Calculated properties

When Gd2SnI2 in R-3m (temperature: 300) is calculated with Boltzmann equation in r2SCAN+rVV10, the mean width of the phonons, as a share of their frequency, in r2SCAN with dispersion forces at 300 K is 0.8 % and the share of the lattice thermal conductivity that is tunnelling between modes at 300 K by the Boltzmann equation in r2SCAN is 1.52 %.
When Ag2HgSiTe3S in Cm is calculated with Boltzmann equation in r2SCAN+rVV10, the mean width of the phonons, as a share of their frequency, in r2SCAN with dispersion forces at 300 K is 8.3 %.
We ran Boltzmann equation in r2SCAN+rVV10 on Hg5Te4Se in I-4 (temperature: 300) and found that its mean width of the phonons, as a share of their frequency, in r2SCAN with dispersion forces at 300 K is 11.9 %.
When AuSn5Se4 in I4/mmm is calculated with Boltzmann equation in r2SCAN+rVV10, the mean width of the phonons, as a share of their frequency, in r2SCAN with dispersion forces at 300 K is 10.3 %.
When ZnGa2S4 in P-3m1 is calculated with Boltzmann equation in r2SCAN+rVV10, the mean width of the phonons, as a share of their frequency, in r2SCAN with dispersion forces at 300 K is 9.9 %.
We ran Boltzmann equation in r2SCAN+rVV10 on AgAlS2 in P3m1 and found that its mean width of the phonons, as a share of their frequency, in r2SCAN with dispersion forces at 300 K is 38.7 %.
When TlEr3Te2 in Immm is calculated with Boltzmann equation in r2SCAN+rVV10, the mean width of the phonons, as a share of their frequency, in r2SCAN with dispersion forces at 300 K is 0.7 %.
We ran Boltzmann equation in r2SCAN+rVV10 on BiSb3Te3 in R3m (temperature: 300) and found that its mean width of the phonons, as a share of their frequency, in r2SCAN with dispersion forces at 300 K is 2.0 % and its share of the lattice thermal conductivity that is tunnelling between modes at 300 K by the Boltzmann equation in r2SCAN is 7.18 %.